Calculated properties

La<sub>3</sub>Fe<sub>2</sub>Co<sub>6</sub>Ni (R-3m, No. 166) by DFT-PBEsol -> ΔH<sub>f</sub> -0.06 eV/atom